First-principles data

rhombohedral Ca4Ag3 intermetallic (space group No. 166)
functional: r2SCAN
remark: metallic, and in good metals electrons carry most of the heat
bulk over shear modulus: 3.13
longitudinal sound speed: 3.31 km/s
transverse sound speed: 1.57 km/s
mean sound speed: 1.76 km/s
Debye temperature: 172 K
minimum lattice thermal conductivity: 0.39 W/(m K)

rhombohedral sodium beryllium tin chloride Na2BeSnCl6 (space group No. 146)
functional: r²SCAN+rVV10
electron mass (in the ab plane): 2.1 m_e
electron mass (along c): 1.4 m_e

monoclinic Ta2RhPd6 intermetallic (space group No. 12)
functional: r2SCAN
electrons per atom (filled shells, Ta 5d): 3.7
band centre from the Fermi level (filled shells, Ta 5d): -3.31 eV
electrons per atom (filled shells, Rh 4d): 8.3
band centre from the Fermi level (filled shells, Rh 4d): -2.98 eV
electrons per atom (filled shells, Pd 4d): 9.2
band centre from the Fermi level (filled shells, Pd 4d): -3.34 eV

Ta2CrRu (space group P4/mmm)
functional: r2SCAN
formation energy: -0.29 eV per atom

orthorhombic niobium palladium selenide Nb2Pd3Se8 (space group No. 55)
functional: r2SCAN
field gradient Vzz (Nb): -6.89 ×10²¹ V/m²
field gradient's asymmetry (Nb): 0.53
quadrupole coupling size (Nb): 53.3 MHz
highest NQR line (Nb): 8.68 MHz

Rb5Np2F12 (space group P-1)
functional: r²SCAN+U
plasma frequency: 0.24 eV
rms Fermi velocity: 0.28 ×10⁵ m/s
resistivity times mean free path: 256 ×10⁻¹⁶ Ω m²
lowest plasma frequency: 0.02 eV
highest plasma frequency: 0.42 eV
resistivity times mean free path along best axis: 87.1 ×10⁻¹⁶ Ω m²

tetragonal ScCu2Zn4 intermetallic (space group No. 139)
functional: r2SCAN
absorption of a small sphere in water (400 to 700 nm): 16 μm²/μm³
absorption of a small sphere in water (700 to 1350 nm): 5.4 μm²/μm³

orthorhombic Pd6PtZn5 intermetallic (space group No. 71)
functional: r2SCAN
reflectance (450 nm): 56 %
reflectance (550 nm): 59 %
reflectance (633 nm): 61 %
reflectance (650 nm): 61 %

rhombohedral DyNi3Al9 intermetallic (space group No. 155)
functional: r2SCAN
shear modulus: 86.6 GPa
Young's modulus: 207 GPa
Poisson ratio: 0.20
density: 4.68 g/cm³
hydrostatic bulk modulus: 114 GPa
universal anisotropy index: 0.02

hexagonal francium vanadium bromide FrVBr3 (space group No. 194)
functional: HSE06
calculated band gap: 4.09 eV

SrLaB12 (space group P4/mmm)
functional: r2SCAN
mean Bader basin volume (Sr): 16.6 Å³
mean Bader basin volume (La): 19.8 Å³
mean Bader basin volume (B): 9.0 Å³

monoclinic C14H14CdN4S2 (space group No. 14)
functional: r²SCAN+rVV10
mean Bader basin volume (Cd): 15.5 Å³
mean Bader basin volume (C): 10.6 Å³
mean Bader basin volume (N): 16.6 Å³
mean Bader basin volume (H): 6.6 Å³
mean Bader basin volume (S): 30.5 Å³

orthorhombic Sb3 Te1 (space group No. 63)
functional: r²SCAN+rVV10
mean Bader charge (Sb): 0.06 e
mean Bader charge (Te): -0.19 e

tetragonal radium europium chloride RaEuCl4 (space group No. 123)
functional: r²SCAN+rVV10
magnetic moment: 1.17 μB per atom

monoclinic CdSO4·H2O (space group No. 14)
functional: r2SCAN
hole mass (along b): 1.9 m_e
hole mass (at 11° from c): 3.0 m_e
hole mass (at 11° from the normal to the bc plane): 5.2 m_e

tetragonal La2Ag3AuGa4 intermetallic (space group No. 115)
functional: r2SCAN
electrons per atom (filled shells, Au 5d): 9.5
band centre from the Fermi level (filled shells, Au 5d): -4.86 eV
electrons per atom (filled shells, Ga 4s): 1.3
band centre from the Fermi level (filled shells, Ga 4s): -6.36 eV
electrons per atom (filled shells, Ga 4p): 2.4
band centre from the Fermi level (filled shells, Ga 4p): -2.53 eV

orthorhombic magnesium nickel arsenide Mg3Ni4As4 (space group No. 71)
functional: r2SCAN
remark: metallic, and in good metals electrons carry most of the heat
bulk over shear modulus: 2.77
longitudinal sound speed: 5.28 km/s
transverse sound speed: 2.61 km/s
mean sound speed: 2.93 km/s
Debye temperature: 355 K
minimum lattice thermal conductivity: 0.97 W/(m K)

rhombohedral strontium aluminum arsenide SrAl2As2 (space group No. 166)
functional: r²SCAN+rVV10
bulk over shear modulus: 1.47
longitudinal sound speed: 5.49 km/s
transverse sound speed: 3.28 km/s
mean sound speed: 3.63 km/s
Debye temperature: 371 K
minimum lattice thermal conductivity: 0.79 W/(m K)

hexagonal Au1 C2 Nb4 Sb1 (space group No. 187)
functional: r2SCAN
colour CIELAB (L*): 78
colour CIELAB (a*): 2
colour CIELAB (b*): 2
colour CIELAB (C*): 3

CsZn5Cl11 (space group C2/m)
functional: r²SCAN+rVV10 shifted to the HSE06 gap
refractive index at long wavelengths: 1.78
electronic permittivity: 3.17
refractive index at 589 nm: 1.81
birefringence at long wavelengths: 0.052
birefringence at 589 nm: 0.055
Abbe number: 41

CsK2Cu2Cl7 (space group I4/mmm)
functional: r²SCAN+rVV10
volume: 24.5 Å³ per atom

monoclinic magnesium copper silicide MgCuSi (space group No. 12)
functional: r2SCAN
reflectance (450 nm): 54 %
reflectance (550 nm): 53 %
reflectance (633 nm): 52 %
reflectance (650 nm): 53 %

monoclinic strontium scandium molybdenum oxide Sr2ScMoO6 (space group No. 12)
functional: r²SCAN+U
mean Bader charge (Sr): 1.63 e
mean Bader charge (Sc): 2.09 e
mean Bader charge (Mo): 2.66 e
mean Bader charge (O): -1.33 e

trigonal thallium mercury iridium chloride TlHgIrCl6 (space group No. 149)
functional: r²SCAN+rVV10
nearest neighbours (Ir–Cl): 2.34 Å
nearest neighbours (Hg–Cl): 2.69 Å
nearest neighbours (Tl–Cl): 3.12 Å